DFT-PBEsol predicts that a (10-10) slab of trigonal GaSc2N3 in #164 (slab thickness = 10.8 Å) has a calculated band gap of 1.1 eV.